DFT results

Mo in Im-3m, randomly distributed substitutional Re on Mo sites, 25.0 for every 100 atomic sites of the perfect crystal by DFT (PBEsol) -> typical nearest-neighbor distance d(Re–Re) 2.70 Å, typical interatomic distance from rhenium to the closest molybdenum atom 2.68 Å, typical nearest-neighbor distance d(Mo–Mo) 2.68 Å